Calculated properties

compound  space group  system  functional  remark  result
wurtzite GaN  P63mc  Al on Ga's site next to Fe on Ga's site, charge 0, spin 5/2, about C1 symmetry, nucleus: N with 3 Ga at 1.95 Å and 1 Fe at 1.97 Å, 1.97 Å from the atom with the most spin  DD-PBE0 on HSE06 geometries  -  a_iso(¹⁴N) 5.01 MHz; ¹⁴N anisotropic hyperfine constant b (A∥ = a + 2b) 0.98 MHz; ¹⁴N NQCC -0.73 MHz; net spin within the atom's Voronoi cell 0.174 electrons
Al1 N1  -  C_N–Sc_Al complex, charge 0, spin 1/2, about C3v symmetry, nucleus: N with 4 Al at 1.88 to 1.90 Å, 2.93 Å from the atom with the most spin, mean of 3 alike  PBEsol on HSE06 geometries  -  a_iso(¹⁴N) 4.83 MHz; ¹⁴N anisotropic hyperfine constant b (A∥ = a + 2b) 2.91 MHz; ¹⁴N NQCC -0.16 MHz; net spin within the atom's Voronoi cell 0.055 electrons
beta-Si3N4  -  point defect Pd_Si, charge -1, spin 3/2, about Cs symmetry, nucleus: N with 3 Si at 1.72 to 1.73 Å, 4.49 Å from the atom with the most spin  r²SCAN on HSE06 geometries  the ground state is unsure; in a test radical the isotropic part was over 25% off the all-electron value  a_iso(¹⁴N) 1.96 MHz; ¹⁴N anisotropic hyperfine constant b (A∥ = a + 2b) 0.53 MHz
cubic boron nitride  -  Zn atom occupying a B lattice site, charge 0, spin 1/2, about C3v symmetry, nucleus: N with 3 B at 1.50 to 1.53 Å and 1 Zn at 1.81 Å, 2.96 Å from the atom with the most spin, mean of 3 alike  PBEsol on HSE06 geometries  -  a_iso(¹⁴N) 0.61 MHz; ¹⁴N anisotropic hyperfine constant b (A∥ = a + 2b) 2.56 MHz; ¹⁴N NQCC -1.69 MHz; net spin within the atom's Voronoi cell 0.042 electrons
monoclinic HfO2  -  Sn_Hf–N_i complex, charge +2, spin 1/2, about C1 symmetry, nucleus: N with 2 O at 1.34 to 1.37 Å and 4 Hf at 2.38 to 2.94 Å, part of the defect and with the most spin  PBEsol on HSE06 geometries  -  a_iso(¹⁴N) 25.7 MHz; ¹⁴N anisotropic hyperfine constant b (A∥ = a + 2b) 37.1 MHz; ¹⁴N NQCC 5.04 MHz; net spin within the atom's Voronoi cell 0.596 electrons
monoclinic ZrO2  P21/c  La_Zr–N_O complex, charge +1, spin 1/2, on the O site with 3 Zr at a mean 2.09 Å, about C1 symmetry, nucleus: N with 1 O at 1.38 Å, 2 Zr at 2.18 to 2.31 Å and 1 La at 2.94 Å, part of the defect and with the most spin  DD-PBE0 on HSE06 geometries  -  a_iso(¹⁴N) 29.2 MHz; ¹⁴N anisotropic hyperfine constant b (A∥ = a + 2b) 39.3 MHz; ¹⁴N NQCC -6.62 MHz; net spin within the atom's Voronoi cell 0.764 electrons
A-La2O3  -  N_O–Zr_La complex, charge +3, spin 1/2, on the O site with 4 La at a mean 2.39 Å, about C1 symmetry, nucleus: N with 1 O at 1.36 Å, 1 Zr at 2.25 Å and 3 La at 2.57 to 3.26 Å, part of the defect and with the most spin  hybrid DFT (HSE06)  -  a_iso(¹⁴N) 23.7 MHz; ¹⁴N anisotropic hyperfine constant b (A∥ = a + 2b) 33.9 MHz; ¹⁴N NQCC -6.60 MHz; electric field gradient asymmetry parameter 0.45; net spin within the atom's Voronoi cell 0.676 electrons; l = 0 projected spin population in the atom's PAW sphere 0.017 electrons